| crystal | case | theory | remark | ΔE$_{TS}$ relative to the clean surface (gas-phase reference for both) [eV] |
|---|---|---|---|---|
| reaction Ni(tmeda)Cl2* → Ni(tmeda)Cl* + Cl* on Al/Ni-terminated NiAl(110) precovered with 7.3 CH3 per nm² | 1.64 nm² cell, tmeda: tetramethylethylenediamine | rev-vdW-DF2 | this method missed its lab check on clean surfaces' barriers; only an estimate, as no saddle converged; it binds differently on the clean surface | 0.88 |
| Ir(C$_{2}$H$_{4}$)* decomposition to Ir* + C$_{2}$H$_{4}$* on Ir(111) in the presence of 5.8 preadsorbed N per nm² | A = 1.03 nm² | optB88-vdW//rev-vdW-DF2 | the same calculation in rev-vdW-DF2 missed its lab check on clean surfaces' barriers; the surface itself rearranges; the clean surface was searched harder than the layer; only an estimate, as no saddle converged | 1.27 |
| H loss from adsorbed Si$_{3}$H$_{8}$ to give SiH$_{3}$SiH$_{2}$SiH$_{2}$* and H* on the Ni/Si termination of NiSi(111) after preadsorption of 6.9 Cl atoms nm⁻² | A = 1.16 nm² | optB88-vdW//rev-vdW-DF2 | the same calculation in rev-vdW-DF2 missed its lab check on clean surfaces' barriers; it binds differently on the clean surface | 0.34 |
| reaction Rh(hfac)(CO)2* → Rh(CO)2* + hfac* on Rh(111) precovered with 2.5 I per nm² | 1.57 nm² cell, hfac: hexafluoroacetylacetonate | rev-vdW-DF2 | this method missed its lab check on clean surfaces' barriers; the barrier may be too high, as the path starts above the reactants' lowest state; the clean surface's cell may differ in width | 0.29 |